Simulation summary

At the LDA on r²SCAN+rVV10 geometries level, an isolated slab with 4 metal-atom layers built from bulk P42/nmc HfO₂ in the (001) orientation (indexed with a = 3.6 Å, b = 3.6 Å, c = 5.2 Å, 2 × (O → 2 F) per 25 Å² surface cell on each side) (remark: not checked against measurements; the film left that phase as it relaxed, and what it became depends on the search; the bare film is only metastable) shows an energy change from the bare film (per O replaced by 2 F, taking up HF and giving off H2O, negative if favorable) of -2.606 eV.
According to one-shot HSE06 on r²SCAN+rVV10 orbitals and geometries, a polar o-phase (Pca21) ZrO₂ (011) film with 8 layers of metal ions and vacuum on both sides (polar c axis, coverage of 2 H₂O per 38 Å² on each face) (remark: the same calculation in r2SCAN+rVV10 missed its lab check; includes the effect of the field from its faces' net charge; the bare film is only metastable; it may have no barrier to the lower form; only metastable) has an energy change from the bare film (per H2O taken up, negative if favorable) of -1.454 eV.
At the r²SCAN+rVV10 level, a free-standing (001) film of 6 cation layers cut from tetragonal (P42/nmc) Hf0.5Zr0.5O2 (indexed on a 3.6 × 3.6 × 5.2 Å cell, Hf and Zr in alternate planes, with 1 × (O replaced by NH) on each face per 26 Å² cell) (remark: not checked against measurements; the bare film is only metastable; it may have no barrier to the lower form; only metastable) shows an energy change from the bare film (per O replaced by NH, taking up NH3 and giving off H2O, negative if favorable) of 1.029 eV.